Simulation summary

crystal & space group & case & method & remark & highest phonon wavenumber at q = 0 (without LO–TO splitting) [cm^-1] \\
\hline
GdTaO4 & P2/c & +1% biaxial strain in the (001) plane & DFT-PBEsol & without LO-TO splitting & 783 \\